Computed values

rev-vdW-DF2 gives the reaction Cu(CF3C(O)CC(CF3)O)(cod)* → Cu(cod)* + CF3C(O)CC(CF3)O* on Al-terminated θ-CuAl2(001) (cod: 1,5-cyclooctadiene) (remark: the barrier may be far too high, as the path may not begin at the reactant's lowest pose) a stretched Cu-O bond length in the TS geometry (bond breaking) of 2.82 angstrom, a rigid-slab imaginary frequency at the first-order saddle point, given as a positive number of 42 cm^-1, a net Bader charge of the adsorbate at the transition state of -3.62 e and a ZPVE correction to the forward barrier height of 0.04 eV.

rev-vdW-DF2 predicts that Cu(CH3C(O)CHC(CH2)O)(P(CH3)3)(ads) → Cu(P(CH3)3)(ads) + CH3C(O)CHC(CH2)O(ads) on Cu(111) has a stretched Cu-O bond length in the TS geometry (bond breaking) of 3.11 angstrom, a rigid-slab imaginary frequency at the first-order saddle point, given as a positive number of 28 cm^-1, a net Bader charge of the adsorbate at the transition state of -0.68 e and a ZPVE correction to the forward barrier height of -0.01 eV.